Q: What does r2SCAN meta-GGA give for GaOF [P4_12_12, tetragonal] (at 300 kelvin)?
A: The grain-interior phonon thermal conductivity parallel to a at 100 nm grain size is 4.0 W/(m K), the κL along b in a single 100 nm grain is 4.0 W/(m K) and the c-axis κph within one 100 nm crystallite is 12 W/(m K).

Q: What does r2SCAN meta-GGA give for ZnPr2BaS5 [I4/mcm, tetragonal] (at 300 kelvin)?
A: The grain-interior phonon thermal conductivity parallel to a at 100 nm grain size is 1.1 W/(m K), the κL along b in a single 100 nm grain is 1.1 W/(m K) and the c-axis κph within one 100 nm crystallite is 1.0 W/(m K).

Task: estimate the r²SCAN+U result for Cr3YBa2O7 [Pmmm, orthorhombic] (at 300 kelvin).
Answer: grain-interior phonon thermal conductivity parallel to a at 100 nm grain size 4.3 W/(m K), κL along b in a single 100 nm grain 5.0 W/(m K) and c-axis κph within one 100 nm crystallite 3.3 W/(m K)

Task: estimate the r²SCAN+rVV10 result for YAsS4 [P-1, triclinic] (at 600 kelvin).
Answer: grain-interior phonon thermal conductivity parallel to a at 100 nm grain size 1.5 W/(m K), κL along b in a single 100 nm grain 1.1 W/(m K) and c-axis κph within one 100 nm crystallite 0.42 W/(m K)

Task: estimate the r2SCAN meta-GGA result for ZnLi2GeS4 [Pc, monoclinic] (at 300 kelvin).
Answer: grain-interior phonon thermal conductivity parallel to a at 100 nm grain size 4.6 W/(m K), κL along b in a single 100 nm grain 3.5 W/(m K) and c-axis κph within one 100 nm crystallite 3.9 W/(m K)

Task: estimate the r2SCAN meta-GGA result for WIn2O6 [P4_2/mnm, tetragonal] (at 300 kelvin).
Answer: grain-interior phonon thermal conductivity parallel to a at 100 nm grain size 7.5 W/(m K), κL along b in a single 100 nm grain 7.5 W/(m K) and c-axis κph within one 100 nm crystallite 6.8 W/(m K)

Q: What does r2SCAN meta-GGA give for Mo2C [P-31m, trigonal] (at 600 kelvin) (remark: metallic, and in good metals electrons carry most of the heat; by r2SCAN, their part is 15 W/(m K) at 300 K; the lattice part leaves out scattering by electrons, so may be too high)?
A: The grain-interior phonon thermal conductivity parallel to a at 100 nm grain size is 6.8 W/(m K), the κL along b in a single 100 nm grain is 6.8 W/(m K) and the c-axis κph within one 100 nm crystallite is 5.9 W/(m K).

Q: What does r2SCAN meta-GGA give for B4TeO8 [C2/c] (at 600 K)?
A: The grain-interior phonon thermal conductivity parallel to a at 100 nm grain size is 3.6 W/(m K), the κL along b in a single 100 nm grain is 4.5 W/(m K) and the c-axis κph within one 100 nm crystallite is 4.5 W/(m K).

Task: estimate the r2SCAN meta-GGA result for Ba2SnOF6 [Cc] (at 300 K).
Answer: grain-interior phonon thermal conductivity parallel to a at 100 nm grain size 1.1 W/(m K), κL along b in a single 100 nm grain 0.95 W/(m K) and c-axis κph within one 100 nm crystallite 1.5 W/(m K)

Task: estimate the r2SCAN meta-GGA result for BaMgTe2O7 [Ama2] (at 300 K).
Answer: grain-interior phonon thermal conductivity parallel to a at 100 nm grain size 4.6 W/(m K), κL along b in a single 100 nm grain 1.1 W/(m K) and c-axis κph within one 100 nm crystallite 3.0 W/(m K)

Q: What does r2SCAN meta-GGA give for BaTeO4 [P2_1/c, monoclinic] (at 600 kelvin)?
A: The grain-interior phonon thermal conductivity parallel to a at 100 nm grain size is 0.90 W/(m K), the κL along b in a single 100 nm grain is 1.4 W/(m K) and the c-axis κph within one 100 nm crystallite is 0.75 W/(m K).

Q: What does r2SCAN meta-GGA give for V2SnSrO8 [C2/c, monoclinic] (at 600 kelvin)?
A: The grain-interior phonon thermal conductivity parallel to a at 100 nm grain size is 1.0 W/(m K), the κL along b in a single 100 nm grain is 1.4 W/(m K) and the c-axis κph within one 100 nm crystallite is 1.0 W/(m K).